First-principles data

With LDA, we obtain for substitutional indium on the silicon site (site 2 of 5) in Ge9Si5 (space group Cm, monoclinic) (1 in 15) (remark: doubtful: it includes the strain energy of another functional's geometry) a ΔE_sub of 0.61 eV.

Calculations on a neutral bismuth vacancy defect (site 1 of 2) in Na2AgBi3S6 (space group P-1, triclinic) (24-atom cell) with r2SCAN (remark: doubtful) yield a net magnetic moment of the simulation cell (spin only) of 0.916 μ_B.